DFT results

Crystal; System; Theory; Remark; Isotropic ¹¹⁵In hyperfine coupling [MHz]; Principal ¹¹⁵In hyperfine value (smallest in size) [MHz]; Principal ¹¹⁵In hyperfine value (middle in size) [MHz]; Principal ¹¹⁵In hyperfine value (largest in size) [MHz]
low-density a-InGaZnO4 (ρ = 4.75 g/cm³); "In atom (neighbours O at 2.07, 2.16, 2.16, 2.25 and 2.25 Å; nearest metal Ga at 2.97 Å; 2.15 Å from the defect) at an O vacancy (charge +1; the missing O was bonded to 3 In; nearest metals In at 1.8 Å, In at 2.0 Å, In at 2.2 Å, Zn at 3.2 Å and Zn at 3.4 Å)"; HSE06 on r²SCAN geometries; "not checked against measurements; a learned potential made the glass; this method's Ga and In couplings were 30 to 70% too small in two measured radicals; the isotropic part lacks core polarization; this form is never the stable one in HSE06"; 145; 136; 137; 162